Calculated properties

H interstitial defect in amorphous InGaZnO4, sample-averaged value by r2SCAN (remark: a learned potential made the glass; not checked against measurements; the RPA puts such levels lower in energy; some of its traps are shallow in r2SCAN, and may ionise in a larger cell) => energy of the conduction band minimum relative to the (+1/-1) transition level, between each charge state's most favourable site -0.76 eV